crystal	symmetry	case	method	net spin moment [Bohr magnetons per atom]
NbReS2Se2	P3m1	-	DFT (PBE)	0.05
MnBi2S4	-	free-standing 2D crystal	r2SCAN meta-GGA	0.71
PtMn	P4/mmm	+4.5% shear strain between [100] and [001]	r2SCAN meta-GGA	0.00
Tl2MnGeTe4	I-42m	+2.4% biaxial strain in the (001) plane, other dimensions held	RPBE	0.00